DFT results

Formula & Space group & Case & Method & Remark & Result \\
\hline
rhombohedral Sc$_{2}$InGaO$_{6}$ (scandium indium gallium oxide) & R3 & -2.25% biaxial strain parallel to (10-10) & GGA-PBE & doubtful & directional harmonic mean hole mass ⟨1/m$_{h}$*⟩⁻¹ 2.004 m_0 \\
CoCl$_{2}$ (cobalt chloride) & - & 2D sheet & HSE03 & - & maximum site-projected spin moment 2.648 μB \\